K3 Pa1 Pu2 S6 in C2/m by r²SCAN+rVV10 → density of states at the Fermi level 0.61 per eV per atom
Al18 Mg3 Ti2 in Fd3̄m by r²SCAN → density of states at the Fermi level 0.34 per eV per atom
Ba3 O9 Pd2 Y1 in P3̄m1 by r²SCAN → density of states at the Fermi level 0.55 per eV per atom
Mg6Pd5Cu in Immm by r²SCAN → density of states at the Fermi level 0.37 per eV per atom
Cr3 Fe1 in Cmmm by r²SCAN → density of states at the Fermi level 0.28 per eV per atom
ordered Hf₀.₂Ti₀.₈Ru in P4/mmm by r²SCAN → density of states at the Fermi level 0.22 per eV per atom
Cu5 Pt6 Ti1 in Cmmm by r²SCAN → density of states at the Fermi level 0.38 per eV per atom
Ag1 Cu5 La1 in Pnma by r²SCAN → density of states at the Fermi level 0.44 per eV per atom
C1 Si3 Y5 in P6₃/mcm by r²SCAN → density of states at the Fermi level 0.70 per eV per atom
Ta14 W1 Zr1 in Cmmm by r²SCAN → density of states at the Fermi level 1.26 per eV per atom
Bi2 Ir1 Ti4 in I4/mcm by r²SCAN → density of states at the Fermi level 0.37 per eV per atom
Ti6NiRh5 in Immm by r²SCAN → density of states at the Fermi level 1.07 per eV per atom